DFT results

Calculations on Hf2HgI2Br2 (space group #12) with GGA-PBEsol yield a G_VRH of 10.15 GPa, an aggregate Young's modulus Y (VRH) of 25.26 GPa, a Hill-averaged Poisson ratio of 0.244, a longitudinal sound speed in the polycrystalline material of 1.998 km/s and an aggregate shear-wave velocity V_S of 1.162 km/s.